First-principles data

Ga₄GeSb₂Te (I4̄2m) was studied in Boltzmann equation in the hybrid HSE06, where its share of the lattice thermal conductivity that is tunnelling between modes at 300 K by the Boltzmann equation in HSE06 equals 0.70 %, its ratio of the best direction's lattice thermal conductivity to the worst's at 300 K by the Boltzmann equation in HSE06 equals 1.12, its lattice thermal conductivity in its worst direction at 300 K by the Boltzmann equation in HSE06 equals 12.02 W/(m K), its mean width of the phonons, as a share of their frequency, at 300 K by the Boltzmann equation in HSE06 equals 0.74 %, its mean lattice thermal conductivity at 300 K by the Boltzmann equation in HSE06 equals 12.99 W/(m K) and its mean lattice thermal conductivity in HSE06 at 300 K in grains of 20 nm equals 2.73 W/(m K).
Sn₂Te₃ (R3̄m) was studied in Boltzmann equation in the hybrid HSE06+D3 (remark: relaxed again to a volume 8% smaller than its try's), where its share of the lattice thermal conductivity that is tunnelling between modes at 300 K by the Boltzmann equation in HSE06 equals 5.00 % and its mean width of the phonons, as a share of their frequency, at 300 K by the Boltzmann equation in HSE06 equals 1.80 %.
AgIn₅Se₈ (P4̄2m) was studied in Boltzmann equation in the hybrid HSE06, where its share of the lattice thermal conductivity that is tunnelling between modes at 300 K by the Boltzmann equation in HSE06 equals 4.01 %, its ratio of the best direction's lattice thermal conductivity to the worst's at 300 K by the Boltzmann equation in HSE06 equals 2.17, its lattice thermal conductivity in HSE06 at 300 K in the worst direction equals 1.42 W/(m K), its mean width of the phonons, as a share of their frequency, at 300 K by the Boltzmann equation in HSE06 equals 1.95 % and its mean lattice thermal conductivity at 300 K by the Boltzmann equation in HSE06 equals 2.53 W/(m K).
Within Boltzmann equation in the hybrid HSE06, Sr₃Ga₃N₅ (P1̄) is found to have a share of the lattice thermal conductivity that is tunnelling between modes at 300 K by the Boltzmann equation in HSE06 of 10.00 %, a ratio of the lattice thermal conductivity in HSE06 at 300 K in the best direction to that in the worst of 1.35, a lattice thermal conductivity in HSE06 at 300 K in the worst direction of 3.13 W/(m K), a mean width of the phonons, as a share of their frequency, in HSE06 at 300 K of 2.0 % and a mean lattice thermal conductivity at 300 K by the Boltzmann equation in HSE06 of 3.53 W/(m K).